Q: What does r2SCAN+D3(BJ) give for monoclinic BaSeS (space group P21/m)?
A: The calculated band-gap energy is 1.32 eV.

Q: What does vdW-DF2 give for Pb4Sn4Se2Te3S3 (space group C2/m)?
A: The calculated band-gap energy is 0.00 eV.

Task: estimate the DFT-HSE06 result for the trigonal Cs3Cl2Br (10-10) surface (space group P-3m1) (12.8 Å slab).
Answer: calculated band-gap energy 4.45 eV

Q: What does DFT-HSE06 give for the monoclinic Y3CoTe (010) surface (space group P21/m) (11.6 Å slab)?
A: The calculated band-gap energy is 0.00 eV.

Task: estimate the DFT-PBEsol result for the tetragonal Cs2AgAuCl2Br4 (100) surface (space group I4/mmm) (11.3 Å slab).
Answer: calculated band-gap energy 0.85 eV

Q: What does r2SCAN+rVV10 give for trigonal HfV3In2C2 (space group P3m1)?
A: The calculated band-gap energy is 0.00 eV.

Task: estimate the HSEsol result for the (100) surface of SrPdSi3 (space group I4mm) (8.5 Å film).
Answer: calculated band-gap energy 0.00 eV

Task: estimate the HISS result for a (010) film of HfAuN (roughly 10 angstroms thick, using the ordered phase's crystallographic axes, outermost gold atoms replaced by mercury).
Answer: calculated band-gap energy 0.00 eV

Task: estimate the DFT-HSE06 result for the orthorhombic KTl2Br3 (010) surface (space group Immm) (9.8 Å slab).
Answer: calculated band-gap energy 4.05 eV

Task: estimate the DFT-HSE06 result for monoclinic Y2Zr2O7 (space group C2/m).
Answer: calculated band-gap energy 6.02 eV

Task: estimate the DFT-r2SCAN result for the tetragonal Ti4Ga5Sn (110) surface (space group P4/m) (13.4 Å slab).
Answer: calculated band-gap energy 0.00 eV

Task: estimate the DFT-HSE06 result for Na2Li2PbSb2 (space group R-3m).
Answer: calculated band-gap energy 1.11 eV

Task: estimate the DFT-r2SCAN result for the orthorhombic BaZn2 (110) surface (space group Imma) (4.2 Å slab).
Answer: calculated band-gap energy 0.00 eV

Task: estimate the DFT (LDA) result for the rhombohedral ordered W0.6Mo0.4 (0001) surface (space group R-3m) (13.6 Å slab).
Answer: calculated band-gap energy 0.00 eV

Q: What does r2SCAN+SOC give for the rhombohedral SrCu (11-20) surface (space group R-3m) (8.5 Å slab)?
A: The calculated band-gap energy is 0.00 eV.

Task: estimate the DFT-HSE06 result for monoclinic TaGaOCl4 (space group C2).
Answer: calculated band-gap energy 2.67 eV